DFT results

* amorphous SiO2 with 4.1×10¹⁴ OH/cm², Hf(NO3)4 adsorbed, in-plane cell area 1.45 nm², pressure of the gas 10 Pa: transition-state theory on ωB97M-V//r²SCAN+rVV10 (remark: not checked against measurements; one patch of a glass that a learned potential made; the slab has a lower form) log10 of the equilibrium fractional coverage by the intact molecule at 250 °C, ignoring reactions -2.2
* clean Ru(0001), tricarbonyl(1,3-cyclohexadiene)ruthenium adsorbed on a full inhibitor layer of acetic acid (bound by AcOH → C2H3O2* + ½ H2; 7.6 per nm²), less one molecule per cell,, in-plane cell area 1.57 nm², pressure of the gas 10 Pa: transition-state theory on optB88-vdW//r²SCAN+rVV10 (remark: not checked against measurements; with estimated vibrations) log10 of the equilibrium fractional coverage by the intact molecule at 250 °C, ignoring reactions -9.0
* amorphous Al2O3 with 7.2×10¹⁴ OH/cm², MoCl5 adsorbed on a full inhibitor layer of pivalic acid (bound by tBuCOOH + OH* → C5H9O2* + H2O; 3.6 per nm²), in-plane cell area 1.11 nm², pressure of the gas 10 Pa: transition-state theory on r²SCAN+rVV10 (remark: not checked against measurements; one patch of a glass that a learned potential made; the slab has a lower form; with estimated vibrations) log10 of the equilibrium fractional coverage by the intact molecule at 400 °C, ignoring reactions -10.4
* amorphous Si3N4, surface groups: 4.3 NH2/nm² + 4.3 NH/nm², methylsilane adsorbed, in-plane cell area 1.16 nm², pressure of the gas 10 Pa: transition-state theory on rev-vdW-DF2//r²SCAN+rVV10 (remark: not checked against measurements; one patch of a glass that a learned potential made; the slab has a lower form) log10 of the equilibrium fractional coverage by the intact molecule at 250 °C, ignoring reactions -8.8
* clean W(110), (cyclopentadienyl)tris(dimethylamido)hafnium adsorbed on a full inhibitor layer of butanethiol (bound by BuSH → C4H9* + S* + ½ H2; 2.7 per nm²), less one molecule per cell,, in-plane cell area 1.48 nm², pressure of the gas 10 Pa: transition-state theory on rev-vdW-DF2//r²SCAN+rVV10 (remark: not checked against measurements; with estimated vibrations) log10 of the equilibrium fractional coverage by the intact molecule at 250 °C, ignoring reactions -8.4
* amorphous HfO2 with 6.7×10¹⁴ OH/cm², ethanol adsorbed, in-plane cell area 1.19 nm², pressure of the gas 10 Pa: transition-state theory on optB88-vdW//r²SCAN+rVV10 (remark: not checked against measurements; one patch of a glass that a learned potential made) log10 of the equilibrium fractional coverage by the intact molecule at 250 °C, ignoring reactions -2.5
* clean (100)-oriented TiN surface, bis(ethylcyclopentadienyl)ruthenium adsorbed on a full inhibitor layer of pyrrole (bound by pyrrole → C4H4N* + ½ H2; 3.9 per nm²), less one molecule per cell,, in-plane cell area 1.78 nm², pressure of the gas 10 Pa: transition-state theory on optB88-vdW//r²SCAN+rVV10 (remark: not checked against measurements; the adsorbed precursor has a lower state, perhaps behind a barrier; the inhibitors move aside, over an unknown barrier; with estimated vibrations) log10 of the equilibrium fractional coverage by the intact molecule at 250 °C, ignoring reactions -2.4
* clean Mo(110), MoOCl4 adsorbed on a full inhibitor layer of butanal (bound by butanal → C4H7O* + ½ H2; 5.9 per nm²), in-plane cell area 1.54 nm², pressure of the gas 10 Pa: transition-state theory on r²SCAN+rVV10 (remark: not checked against measurements; each molecule is taken to wait as the bound ion; the adsorbed precursor is ionized, so this holds only at about one per cell; with estimated vibrations) log10 of the equilibrium fractional coverage by the intact molecule at 400 °C, ignoring reactions 0.0
* hydroxylated monoclinic ZrO2(-111), with 4.5 bridging OH per nm², MoOCl4 adsorbed, 1.33 nm² cell, gas at 10 Pa: transition-state theory on optB88-vdW//r²SCAN+rVV10 (remark: not checked against measurements; includes a rearrangement of the surface) log10 of the equilibrium fractional coverage by the intact molecule at 250 °C, ignoring reactions 0.0
* bare Cu(111), MoO2Cl2 adsorbed on a full inhibitor layer of acetylacetone (enol) (bound by Hacac → C5H7O2* + ½ H2; 2.7 per nm²), less one molecule per cell,, 1.48 nm² cell, gas at 10 Pa: transition-state theory on r²SCAN+rVV10 (remark: not checked against measurements; with estimated vibrations) log10 of the equilibrium fractional coverage by the intact molecule at 400 °C, ignoring reactions -0.1
* amorphous WO3 with 4.1 OH per nm² (a model of tungsten's native oxide), MoCl5 adsorbed on a full inhibitor layer of (dimethylamino)trimethylsilane (bound by SiMe3(NMe2) + H* → SiC3H9* + C2H7N; 2.7 per nm²), 1.46 nm² cell, gas at 10 Pa: transition-state theory on optB88-vdW//r²SCAN+rVV10 (remark: not checked against measurements; one patch of a glass that a learned potential made; with estimated vibrations) log10 of the equilibrium fractional coverage by the intact molecule at 400 °C, ignoring reactions -8.7
* Si(100)-(2×1), with one H on each dimer atom, carrying the product of Si-H* + MoCl5 → Si-MoCl4* + HCl, H2 adsorbed, 1.18 nm² cell, gas at 10 Pa: transition-state theory on rev-vdW-DF2//r²SCAN+rVV10 (remark: not checked against measurements) log10 of the equilibrium fractional coverage by the intact molecule at 250 °C, ignoring reactions -7.1